Relaxed structures from a DFT study of Si on P's site at the In core of the 30° Shockley partial in InP (F-43m)

They can include metastable forms and reference structures, such as a clean host or a free molecule. Learned potentials proposed many of the starting structures, and made any amorphous part.

The defect in the dipole's cell (In288P287Si, charge +3), relaxed in r2SCAN:
576
Lattice="22.3452 -20.4671 0.9988 21.172 20.4671 -0.9253 0 0 16.707" pbc="T T T"
P 13.005 9.775 -0.394
In 15.432 10.621 -0.279
In 29.908 10.646 -0.34
P 15.459 13.188 -0.272
P 17.895 6.387 -0.217
P 25.143 6.378 -0.172
In 20.31 7.23 -0.177
In 27.536 7.245 -0.227
P 20.281 9.785 -0.208
P 27.511 9.79 -0.248
In 22.692 10.633 -0.199
P 22.695 13.188 -0.176
In 17.881 14.045 -0.192
In 25.1 14.04 -0.206
P 22.81 2.968 -0.079
In 17.969 3.836 -0.138
In 25.202 3.827 -0.093
P 17.944 16.61 -0.116
P 25.124 16.593 -0.133
In 20.374 17.472 -0.087
In 15.863 0.443 0.047
P 13.525 -0.477 0.143
P 27.79 -0.455 0.092
P 20.554 -0.427 0.063
In 22.956 0.418 0.064
In 30.137 0.47 0.09
P 18.301 -3.823 0.211
P 25.576 -3.843 0.228
In 20.707 -2.979 0.185
In 13.55 -3.03 0.292
In 27.991 -3.013 0.285
P 30.51 -7.264 0.413
P 32.953 -3.816 0.419
In 11.175 -6.557 0.476
In 32.927 -6.397 0.51
P 11.226 -4.045 0.488
P 8.739 -7.283 0.615
In 6.343 -3.006 0.727
In 35.399 -3.004 0.769
P 6.385 -0.444 0.86
Si 35.645 -0.457 1.006
In 4.051 0.467 0.971
P 42.91 -0.432 1.062
In 40.51 0.427 1.11
P 4.404 2.999 1.228
In 6.859 3.825 1.297
P 6.918 6.381 1.42
In 35.983 3.941 1.455
P 35.982 6.475 1.53
P 9.971 -0.635 1.626
In 33.513 0.7 1.569
In 9.358 7.186 1.624
P 11.893 2.918 1.72
P 33.55 3.192 1.741
In 31.14 7.311 1.736
P 31.134 9.845 1.74
In 11.792 10.64 1.678
P 14.245 6.377 1.774
P 16.652 9.783 1.82
In 26.305 10.638 1.848
In 14.303 3.82 1.854
In 28.786 3.867 1.93
P 21.525 6.38 1.92
P 28.76 6.411 1.858
In 16.668 7.223 1.859
In 23.93 7.231 1.915
P 23.902 9.784 1.888
In 19.07 10.633 1.877
P 19.087 13.193 1.896
P 26.302 13.189 1.87
In 21.503 14.046 1.919
P 19.187 2.977 1.973
P 26.419 2.969 2.003
In 21.594 3.827 1.998
P 21.558 16.605 1.995
In 23.972 17.47 1.98
In 12.243 0.409 2.145
In 21.941 -16.615 2.219
P 16.958 -0.422 2.196
P 24.186 -0.443 2.161
P 31.369 -0.413 2.217
In 19.358 0.43 2.157
In 26.572 0.421 2.163
P 19.525 -17.48 2.253
P 22.007 -14.057 2.317
In 24.426 -13.21 2.332
In 21.998 -6.387 2.347
P 21.933 -3.833 2.279
In 17.106 -2.974 2.305
In 24.342 -2.996 2.3
In 17.223 -13.16 2.372
P 17.207 -10.615 2.412
P 24.445 -10.65 2.371
In 19.62 -9.777 2.367
In 26.867 -9.813 2.424
P 19.587 -7.225 2.357
P 26.858 -7.248 2.401
In 14.755 -6.39 2.442
P 14.712 -3.838 2.407
P 29.248 -3.839 2.397
In 31.67 -2.986 2.446
In 29.279 -6.413 2.481
In 9.959 -3.098 2.47
P 31.723 -10.704 2.574
In 12.376 -9.794 2.558
P 12.358 -7.253 2.602
P 34.16 -7.248 2.62
In 7.531 -6.433 2.71
In 36.597 -6.431 2.814
P 7.556 -3.884 2.766
In 7.816 0.427 2.793
P 36.642 -3.869 2.866
In 39.075 -3.001 2.971
P 2.957 -0.438 3.075
In 0.571 0.437 3.114
In 36.876 0.492 3.127
P 39.258 -0.434 3.177
P 8.134 2.925 3.371
P 37.112 3.022 3.527
In 34.785 7.297 3.64
In 10.592 3.715 3.748
P 10.584 6.299 3.735
In 32.316 3.987 3.834
P 32.362 6.505 3.816
In 13 7.197 3.845
P 13.006 9.772 3.785
In 29.92 10.673 3.838
In 27.542 7.256 3.949
P 27.523 9.804 3.929
In 15.432 10.617 3.901
P 15.459 13.183 3.91
P 15.53 2.97 3.981
P 29.992 3.015 4.032
In 17.954 3.818 4.044
P 17.889 6.375 3.961
P 25.15 6.385 4.005
In 20.304 7.226 4
P 20.284 9.784 3.969
In 22.695 10.638 3.977
P 22.71 13.197 3.999
In 17.88 14.038 3.984
In 25.119 14.057 3.97
P 25.184 16.617 4.042
P 22.818 2.972 4.097
In 25.208 3.834 4.083
P 17.937 16.603 4.054
In 20.364 17.463 4.09
P 20.595 -0.434 4.236
In 15.666 0.427 4.246
In 22.984 0.423 4.24
P 23.128 -17.475 4.304
In 25.553 -16.614 4.321
P 27.776 -0.454 4.281
In 30.119 0.481 4.259
In 18.352 -16.592 4.351
P 25.626 -14.058 4.424
P 18.398 -14.039 4.448
In 20.813 -13.19 4.411
P 23.211 -7.237 4.443
In 18.382 -6.384 4.449
P 18.323 -3.833 4.386
P 25.572 -3.844 4.406
In 20.723 -2.985 4.363
P 13.226 -0.432 4.37
In 28.053 -13.22 4.499
P 28.086 -10.655 4.523
P 20.817 -10.635 4.454
In 16.007 -9.78 4.513
In 23.234 -9.794 4.455
P 15.977 -7.235 4.513
In 25.629 -6.406 4.477
In 13.477 -2.98 4.473
In 27.987 -3.012 4.458
P 13.603 -10.638 4.609
In 30.514 -9.823 4.641
P 30.524 -7.243 4.587
P 32.97 -3.766 4.584
In 32.945 -6.368 4.678
In 11.112 -6.344 4.663
P 11.057 -3.758 4.681
P 8.732 -7.248 4.793
In 6.43 -2.999 4.896
In 35.43 -3.011 4.946
P 6.724 -0.44 4.985
In 4.279 0.426 5.115
P 42.859 -0.442 5.241
P 35.71 -0.432 5.273
In 40.479 0.44 5.27
P 4.441 2.98 5.393
In 6.883 3.811 5.454
In 35.993 3.955 5.63
P 6.931 6.373 5.583
P 35.981 6.482 5.721
In 33.561 0.672 5.824
In 9.363 7.191 5.792
P 11.844 2.884 5.928
P 33.573 3.16 5.901
In 31.135 7.315 5.913
P 31.132 9.848 5.915
In 11.794 10.648 5.851
In 14.275 3.79 6.043
P 14.232 6.354 5.956
P 28.756 6.415 6.038
In 16.658 7.21 6.036
P 16.65 9.772 5.998
In 26.303 10.633 6.023
P 19.193 2.976 6.146
In 28.778 3.873 6.112
P 21.526 6.379 6.095
In 23.93 7.23 6.09
P 23.9 9.782 6.064
In 19.069 10.628 6.053
P 19.09 13.19 6.071
P 26.296 13.183 6.052
In 21.506 14.046 6.091
In 23.978 17.479 6.138
P 26.414 2.971 6.184
In 21.598 3.827 6.172
P 21.565 16.606 6.162
P 16.976 -0.432 6.294
In 19.369 0.428 6.294
P 19.518 -17.475 6.427
In 21.935 -16.608 6.396
P 24.18 -0.442 6.353
P 31.398 -0.431 6.37
In 26.564 0.423 6.352
P 22.002 -14.053 6.493
In 24.42 -13.199 6.509
P 24.444 -10.642 6.547
In 19.62 -9.778 6.548
P 19.585 -7.226 6.542
In 21.998 -6.389 6.528
P 14.712 -3.848 6.533
P 21.933 -3.833 6.465
In 17.105 -2.982 6.461
In 24.342 -2.996 6.48
In 17.226 -13.161 6.55
P 17.207 -10.616 6.598
In 26.867 -9.809 6.603
P 26.86 -7.244 6.577
In 14.76 -6.398 6.598
P 29.249 -3.838 6.571
In 31.674 -3.007 6.63
In 12.107 0.402 6.566
P 31.727 -10.698 6.746
In 12.375 -9.801 6.688
P 12.36 -7.261 6.689
In 29.283 -6.413 6.657
P 34.16 -7.235 6.793
In 7.525 -6.446 6.902
In 9.925 -3.096 6.91
In 36.596 -6.422 6.984
P 7.526 -3.902 6.988
P 36.647 -3.845 7.049
In 39.096 -3.014 7.151
P 2.982 -0.425 7.167
In 0.586 0.439 7.237
In 7.679 0.445 7.217
P 39.296 -0.449 7.362
In 36.951 0.486 7.378
P 8.091 2.963 7.571
P 9.931 -0.626 7.735
P 37.113 3.02 7.698
In 34.775 7.331 7.82
In 10.561 3.737 7.943
P 10.575 6.316 7.912
In 32.328 3.973 8.003
P 32.366 6.495 7.985
In 12.997 7.204 8.02
P 13.006 9.78 7.958
In 29.907 10.647 8.019
P 17.897 6.385 8.136
In 27.534 7.247 8.13
P 20.283 9.785 8.145
P 27.51 9.792 8.108
In 15.433 10.624 8.073
P 15.462 13.195 8.08
In 25.101 14.04 8.148
P 15.559 2.974 8.154
P 30.001 3.011 8.203
In 17.969 3.834 8.215
P 25.142 6.379 8.184
In 20.31 7.23 8.176
In 22.693 10.633 8.154
P 22.696 13.188 8.177
In 17.889 14.039 8.16
P 17.955 16.605 8.235
P 25.125 16.593 8.22
P 22.809 2.968 8.277
In 25.2 3.829 8.264
In 20.386 17.47 8.265
P 27.801 -0.454 8.45
P 20.553 -0.428 8.419
In 15.863 0.442 8.4
In 22.955 0.418 8.423
In 30.146 0.479 8.432
P 23.135 -17.475 8.47
In 18.361 -16.595 8.53
In 25.563 -16.616 8.48
In 20.707 -2.979 8.539
P 13.525 -0.478 8.497
P 25.63 -14.059 8.59
P 18.399 -14.043 8.626
In 20.814 -13.192 8.59
P 20.821 -10.638 8.631
In 23.237 -9.795 8.635
P 23.216 -7.238 8.62
In 18.369 -6.377 8.627
P 18.301 -3.823 8.565
P 25.579 -3.842 8.582
In 13.549 -3.03 8.646
In 27.994 -3.012 8.637
In 28.06 -13.232 8.667
P 28.088 -10.664 8.697
In 15.994 -9.77 8.691
P 15.959 -7.221 8.693
In 25.633 -6.404 8.655
P 13.577 -10.596 8.788
In 30.514 -9.828 8.818
P 30.523 -7.247 8.765
In 11.175 -6.557 8.83
P 11.226 -4.045 8.842
P 32.967 -3.777 8.769
In 32.944 -6.378 8.861
P 8.738 -7.282 8.971
In 6.344 -3.005 9.08
In 35.421 -3.023 9.135
P 6.388 -0.444 9.211
In 4.055 0.469 9.32
P 35.685 -0.44 9.431
P 42.921 -0.434 9.411
In 40.531 0.437 9.455
P 4.407 3.001 9.58
In 6.861 3.827 9.65
In 35.994 3.956 9.808
P 6.92 6.383 9.773
P 35.981 6.481 9.884
P 9.971 -0.635 9.979
In 33.552 0.68 10.022
In 9.36 7.189 9.977
In 11.794 10.643 10.03
P 11.893 2.919 10.073
P 33.574 3.164 10.083
P 14.245 6.377 10.126
In 31.143 7.3 10.091
P 31.135 9.836 10.094
In 14.303 3.82 10.207
P 28.76 6.409 10.214
In 16.668 7.222 10.211
P 16.654 9.781 10.17
P 23.9 9.785 10.242
In 19.072 10.631 10.231
In 26.303 10.64 10.203
P 26.301 13.191 10.224
P 19.187 2.976 10.327
In 28.788 3.866 10.291
P 21.523 6.38 10.274
In 23.928 7.233 10.27
P 19.09 13.191 10.251
In 21.505 14.044 10.273
P 21.561 16.603 10.35
In 23.975 17.469 10.333
P 26.421 2.969 10.358
In 21.592 3.827 10.353
P 24.194 -0.441 10.517
In 12.243 0.409 10.498
In 19.356 0.429 10.511
In 26.582 0.421 10.522
P 19.528 -17.476 10.605
In 21.947 -16.611 10.57
P 21.934 -3.832 10.632
P 16.957 -0.423 10.55
P 31.398 -0.438 10.553
P 22.006 -14.055 10.67
In 17.227 -13.16 10.725
In 24.427 -13.208 10.685
P 24.446 -10.649 10.724
In 19.62 -9.777 10.72
P 19.587 -7.226 10.71
In 21.999 -6.387 10.7
In 17.106 -2.974 10.658
In 24.343 -2.995 10.653
P 17.207 -10.616 10.765
In 26.868 -9.813 10.777
P 26.86 -7.247 10.754
In 14.754 -6.391 10.795
In 29.282 -6.415 10.837
P 14.711 -3.839 10.76
P 29.25 -3.84 10.751
In 9.959 -3.098 10.823
In 31.677 -3.015 10.82
P 31.725 -10.699 10.927
In 12.374 -9.794 10.911
P 12.357 -7.253 10.955
P 34.161 -7.24 10.973
In 7.529 -6.43 11.065
P 7.555 -3.882 11.12
In 7.815 0.428 11.146
In 36.597 -6.425 11.161
P 36.649 -3.848 11.226
In 39.097 -3.012 11.325
P 2.966 -0.439 11.425
P 39.297 -0.444 11.52
In 0.584 0.439 11.463
In 36.95 0.495 11.54
P 8.133 2.925 11.724
P 37.113 3.029 11.875
In 34.783 7.299 11.997
In 10.592 3.715 12.101
P 10.583 6.299 12.088
P 13.006 9.771 12.136
In 32.334 3.955 12.201
P 32.369 6.479 12.165
In 13 7.196 12.197
In 15.431 10.615 12.248
In 29.92 10.673 12.189
P 15.529 2.97 12.334
P 17.888 6.375 12.314
In 27.541 7.256 12.304
P 20.282 9.785 12.324
P 27.522 9.804 12.282
In 22.694 10.639 12.332
P 15.459 13.181 12.253
In 17.881 14.036 12.338
In 25.118 14.058 12.325
P 30.003 3.002 12.384
In 17.952 3.818 12.397
In 25.208 3.835 12.437
P 25.148 6.385 12.358
In 20.302 7.227 12.355
P 22.709 13.198 12.355
P 17.938 16.6 12.415
P 25.183 16.618 12.398
In 20.365 17.461 12.444
P 22.818 2.972 12.45
P 27.805 -0.454 12.63
P 20.596 -0.434 12.588
In 15.665 0.427 12.6
In 22.985 0.423 12.592
In 30.16 0.471 12.627
P 23.131 -17.473 12.655
In 18.363 -16.59 12.707
In 25.556 -16.613 12.674
P 18.323 -3.833 12.74
In 20.724 -2.985 12.716
P 13.225 -0.432 12.723
P 25.627 -14.057 12.777
P 18.398 -14.038 12.803
In 20.815 -13.19 12.765
P 20.817 -10.635 12.807
In 23.234 -9.794 12.809
P 23.212 -7.236 12.795
In 18.382 -6.384 12.802
In 25.63 -6.405 12.831
P 25.574 -3.843 12.758
In 13.476 -2.98 12.826
In 27.99 -3.013 12.815
In 28.054 -13.22 12.853
P 28.086 -10.656 12.876
In 16.007 -9.781 12.867
P 15.977 -7.235 12.866
P 30.525 -7.245 12.943
P 13.602 -10.638 12.962
In 30.514 -9.825 12.996
In 32.946 -6.376 13.041
In 11.111 -6.344 13.017
P 11.056 -3.758 13.035
P 32.975 -3.775 12.952
P 8.732 -7.248 13.145
In 6.429 -2.998 13.25
In 35.435 -3.015 13.321
P 6.724 -0.44 13.34
In 4.278 0.426 13.471
P 35.724 -0.439 13.589
P 42.879 -0.445 13.586
In 40.509 0.445 13.629
P 4.44 2.979 13.748
In 6.882 3.808 13.808
P 6.929 6.37 13.936
In 35.998 3.96 14
P 35.982 6.487 14.073
In 9.362 7.187 14.146
In 11.792 10.64 14.205
In 33.611 0.658 14.304
P 11.843 2.884 14.281
P 33.583 3.153 14.278
P 14.231 6.354 14.309
In 31.137 7.31 14.256
P 16.647 9.774 14.349
P 31.133 9.844 14.262
In 14.274 3.79 14.396
P 21.525 6.379 14.448
P 28.758 6.409 14.387
In 16.656 7.212 14.389
In 23.93 7.23 14.444
P 23.899 9.782 14.418
In 19.066 10.629 14.407
In 26.302 10.634 14.376
P 19.086 13.191 14.427
P 26.295 13.183 14.406
In 21.503 14.047 14.447
P 19.192 2.977 14.499
P 26.417 2.969 14.533
In 21.597 3.827 14.525
In 28.785 3.866 14.467
P 21.561 16.606 14.52
In 23.975 17.48 14.494
P 16.976 -0.432 14.647
In 19.369 0.428 14.647
In 21.941 -16.606 14.749
P 24.186 -0.442 14.7
P 31.415 -0.44 14.744
In 26.572 0.421 14.696
P 19.525 -17.47 14.782
P 22.004 -14.051 14.847
P 21.934 -3.833 14.818
In 17.105 -2.982 14.814
In 24.343 -2.996 14.833
In 17.228 -13.158 14.907
In 24.422 -13.199 14.862
P 24.444 -10.642 14.9
In 19.621 -9.776 14.902
P 19.586 -7.224 14.895
P 26.858 -7.246 14.931
In 21.999 -6.388 14.881
P 14.712 -3.848 14.886
P 29.247 -3.842 14.926
In 12.106 0.402 14.919
P 17.208 -10.614 14.952
In 12.375 -9.802 15.042
In 26.867 -9.811 14.956
P 12.36 -7.261 15.042
In 14.76 -6.398 14.952
In 29.28 -6.416 15.013
In 31.675 -3.022 15.004
P 31.724 -10.704 15.101
P 34.158 -7.249 15.151
In 7.524 -6.446 15.255
In 36.596 -6.437 15.333
P 7.526 -3.902 15.341
In 9.925 -3.097 15.264
P 36.643 -3.878 15.406
In 39.079 -3.009 15.506
P 2.98 -0.425 15.523
In 0.583 0.437 15.597
In 7.677 0.444 15.572
P 39.319 -0.446 15.692
In 36.971 0.489 15.744
P 8.089 2.961 15.926
P 37.136 3.036 16.046
P 9.931 -0.626 16.09
In 34.777 7.332 16.178
In 10.56 3.735 16.297
P 10.574 6.313 16.267
P 32.361 6.512 16.334
In 32.33 3.993 16.371
In 12.996 7.201 16.375
P 15.558 2.974 16.507
P 30.005 3.008 16.554
P 23.133 -17.476 16.826
In 25.561 -16.619 16.835
In 18.368 -16.58 16.887
P 25.627 -14.063 16.944
In 20.82 -13.185 16.945
P 18.408 -14.031 16.982
In 28.057 -13.238 17.02
P 20.823 -10.632 16.985
In 15.995 -9.768 17.045
In 23.239 -9.793 16.989
P 15.959 -7.219 17.047
P 23.216 -7.236 16.973
In 18.369 -6.376 16.981
In 25.632 -6.404 17.009
P 28.081 -10.672 17.051
P 13.578 -10.595 17.141
In 30.507 -9.84 17.172
